Computed values

Formula & Space group & System & Method & Result \\
\hline
β-Ga$_{2}$O$_{3}$ & - & Ca$_\text{Ga}$–Si$_\text{Ga}$ pair, charge +1, spin 1/2, on the Ga site with 4 O at a mean 1.84 Å and the Ga site with 6 O at a mean 2.00 Å, about C1 symmetry & DD-PBE0 on HSE06 geometries & net unpaired spin on all calcium atoms combined 0.00 electrons; net unpaired spin on all gallium atoms combined -0.01 electrons; net unpaired spin on all oxygen atoms combined 1.02 electrons; net unpaired spin on all silicon atoms combined 0.00 electrons \\
α-GaN & - & Ca$_\text{Ga}$–P$_\text{N}$ pair, charge 0, spin 1/2, about C3v symmetry & r2SCAN on HSE06 geometries & net unpaired spin on all calcium atoms combined 0.08 electrons; net unpaired spin on all gallium atoms combined 0.01 electrons; net unpaired spin on all nitrogen atoms combined 0.31 electrons; net unpaired spin on all phosphorus atoms combined 0.59 electrons \\
monoclinic HfO$_{2}$ & - & Ca$_\text{Hf}$–Nb$_\text{Hf}$ pair, charge -2, spin 1/2, about C1 symmetry & r2SCAN on HSE06 geometries & net unpaired spin on all calcium atoms combined 0.00 electrons; net unpaired spin on all hafnium atoms combined 0.06 electrons; net unpaired spin on all niobium atoms combined 0.73 electrons; net unpaired spin on all oxygen atoms combined 0.21 electrons \\
cubic Y2O3 & Ia-3 & Ca on Y's site next to F on O's site, charge -1, spin 1/2, on the Y site with 6 O at a mean 2.28 Å, about C1 symmetry & r2SCAN on HSE06 geometries & net unpaired spin on all calcium atoms combined 0.00 electrons; net unpaired spin on all fluorine atoms combined 0.09 electrons; net unpaired spin on all oxygen atoms combined 0.35 electrons; net unpaired spin on all yttrium atoms combined 0.56 electrons \\